1. cubic Ac4 Cl4 S1 Se3 [P-43m]: PBEsol static dielectric constant 12.7